Calculated properties

monoclinic Zr-Cu-Ga compound Zr3Cu4Ga2 (#12) / DFT-r2SCAN / plasma energy ħω_p: 3.09 eV / Fermi velocity v_F (rms): 3.15 ×10⁵ m/s / electrical resistivity times electron MFP: 17.5 ×10⁻¹⁶ Ω m² / plasma frequency along the direction where it is lowest: 2.58 eV / ω_p,max: 3.51 eV / electrical resistivity times electron mean free path (ρ·λ) for transport along the best axis: 13.7 ×10⁻¹⁶ Ω m²
WCoP (P21/m) / DFT-r2SCAN / plasma energy ħω_p: 1.84 eV / Fermi velocity v_F (rms): 2.01 ×10⁵ m/s / electrical resistivity times electron MFP: 31.7 ×10⁻¹⁶ Ω m² / plasma frequency along the direction where it is lowest: 1.44 eV / ω_p,max: 2.39 eV / electrical resistivity times electron mean free path (ρ·λ) for transport along the best axis: 19.7 ×10⁻¹⁶ Ω m²
tetragonal Zr-Ag compound Zr3Ag4 (#139) / DFT-r2SCAN / plasma energy ħω_p: 3.31 eV / Fermi velocity v_F (rms): 4.54 ×10⁵ m/s / electrical resistivity times electron MFP: 21.3 ×10⁻¹⁶ Ω m² / plasma frequency along the direction where it is lowest: 2.28 eV / ω_p,max: 3.72 eV / electrical resistivity times electron mean free path (ρ·λ) for transport along the best axis: 16.9 ×10⁻¹⁶ Ω m²
monoclinic nickel gallium silicide Ni8GaSi2 (#12) / DFT-r2SCAN / plasma energy ħω_p: 4.44 eV / Fermi velocity v_F (rms): 3.59 ×10⁵ m/s / electrical resistivity times electron MFP: 9.73 ×10⁻¹⁶ Ω m² / plasma frequency along the direction where it is lowest: 4.23 eV / ω_p,max: 4.59 eV / electrical resistivity times electron mean free path (ρ·λ) for transport along the best axis: 8.93 ×10⁻¹⁶ Ω m²
monoclinic yttrium iridium silicide Y2Ir2Si (#15) / DFT-r2SCAN / plasma energy ħω_p: 2.76 eV / Fermi velocity v_F (rms): 2.86 ×10⁵ m/s / electrical resistivity times electron MFP: 20.6 ×10⁻¹⁶ Ω m² / plasma frequency along the direction where it is lowest: 2.20 eV / ω_p,max: 3.51 eV / electrical resistivity times electron mean free path (ρ·λ) for transport along the best axis: 14.0 ×10⁻¹⁶ Ω m²
monoclinic nickel chromium sulfide NiCr11S16 (#12) / DFT-r2SCAN / plasma energy ħω_p: 1.24 eV / Fermi velocity v_F (rms): 2.09 ×10⁵ m/s / electrical resistivity times electron MFP: 74.2 ×10⁻¹⁶ Ω m² / plasma frequency along the direction where it is lowest: 0.63 eV / ω_p,max: 1.47 eV / electrical resistivity times electron mean free path (ρ·λ) for transport along the best axis: 54.7 ×10⁻¹⁶ Ω m²
ScPt2Sn (Cmcm) / DFT-r2SCAN / plasma energy ħω_p: 3.97 eV / Fermi velocity v_F (rms): 6.02 ×10⁵ m/s / electrical resistivity times electron MFP: 20.2 ×10⁻¹⁶ Ω m² / plasma frequency along the direction where it is lowest: 2.97 eV / ω_p,max: 4.82 eV / electrical resistivity times electron mean free path (ρ·λ) for transport along the best axis: 13.2 ×10⁻¹⁶ Ω m²
Fe3PdAs8 (P2/m) / DFT-r2SCAN / plasma energy ħω_p: 2.49 eV / Fermi velocity v_F (rms): 4.19 ×10⁵ m/s / electrical resistivity times electron MFP: 34.8 ×10⁻¹⁶ Ω m² / plasma frequency along the direction where it is lowest: 1.25 eV / ω_p,max: 3.88 eV / electrical resistivity times electron mean free path (ρ·λ) for transport along the best axis: 14.4 ×10⁻¹⁶ Ω m²
orthorhombic barium cobalt silicide BaCoSi2 (#59) / DFT-r2SCAN / plasma energy ħω_p: 3.57 eV / Fermi velocity v_F (rms): 4.14 ×10⁵ m/s / electrical resistivity times electron MFP: 17.9 ×10⁻¹⁶ Ω m² / plasma frequency along the direction where it is lowest: 1.11 eV / ω_p,max: 4.88 eV / electrical resistivity times electron mean free path (ρ·λ) for transport along the best axis: 10.5 ×10⁻¹⁶ Ω m²
tetragonal W-Ru-Ir compound W2Ru5Ir (#139) / DFT-r2SCAN / plasma energy ħω_p: 6.67 eV / Fermi velocity v_F (rms): 6.02 ×10⁵ m/s / electrical resistivity times electron MFP: 7.07 ×10⁻¹⁶ Ω m² / plasma frequency along the direction where it is lowest: 6.66 eV / ω_p,max: 6.68 eV / electrical resistivity times electron mean free path (ρ·λ) for transport along the best axis: 7.07 ×10⁻¹⁶ Ω m²
RhZrTe2 (P21/c) / r2SCAN+rVV10 / plasma energy ħω_p: 1.73 eV / Fermi velocity v_F (rms): 2.07 ×10⁵ m/s / electrical resistivity times electron MFP: 36.3 ×10⁻¹⁶ Ω m² / plasma frequency along the direction where it is lowest: 1.29 eV / ω_p,max: 1.97 eV / electrical resistivity times electron mean free path (ρ·λ) for transport along the best axis: 28.8 ×10⁻¹⁶ Ω m²
orthorhombic manganese aluminum boride Mn5Al2B2 (#64) / DFT-r2SCAN / plasma energy ħω_p: 1.86 eV / Fermi velocity v_F (rms): 2.02 ×10⁵ m/s / electrical resistivity times electron MFP: 30.9 ×10⁻¹⁶ Ω m² / plasma frequency along the direction where it is lowest: 1.35 eV / ω_p,max: 2.14 eV / electrical resistivity times electron mean free path (ρ·λ) for transport along the best axis: 25.1 ×10⁻¹⁶ Ω m²
monoclinic lanthanum aluminum germanide La2AlGe6 (#12) / DFT-r2SCAN / plasma energy ħω_p: 2.88 eV / Fermi velocity v_F (rms): 5.32 ×10⁵ m/s / electrical resistivity times electron MFP: 33.8 ×10⁻¹⁶ Ω m² / plasma frequency along the direction where it is lowest: 1.93 eV / ω_p,max: 3.52 eV / electrical resistivity times electron mean free path (ρ·λ) for transport along the best axis: 23.0 ×10⁻¹⁶ Ω m²
orthorhombic ordered Mg0.5Zn0.5Al2 (#47) / DFT-r2SCAN / plasma energy ħω_p: 9.69 eV / Fermi velocity v_F (rms): 12.8 ×10⁵ m/s / electrical resistivity times electron MFP: 7.04 ×10⁻¹⁶ Ω m² / plasma frequency along the direction where it is lowest: 8.96 eV / ω_p,max: 10.27 eV / electrical resistivity times electron mean free path (ρ·λ) for transport along the best axis: 6.39 ×10⁻¹⁶ Ω m²
orthorhombic Cu-Ag-Ga compound Cu6AgGa6 (#71) / DFT-r2SCAN / plasma energy ħω_p: 5.07 eV / Fermi velocity v_F (rms): 6.87 ×10⁵ m/s / electrical resistivity times electron MFP: 14.3 ×10⁻¹⁶ Ω m² / plasma frequency along the direction where it is lowest: 4.62 eV / ω_p,max: 5.56 eV / electrical resistivity times electron mean free path (ρ·λ) for transport along the best axis: 12.9 ×10⁻¹⁶ Ω m²
HfZrCo2 (Cmcm) / DFT-r2SCAN / plasma energy ħω_p: 4.53 eV / Fermi velocity v_F (rms): 5.34 ×10⁵ m/s / electrical resistivity times electron MFP: 13.3 ×10⁻¹⁶ Ω m² / plasma frequency along the direction where it is lowest: 4.42 eV / ω_p,max: 4.66 eV / electrical resistivity times electron mean free path (ρ·λ) for transport along the best axis: 12.6 ×10⁻¹⁶ Ω m²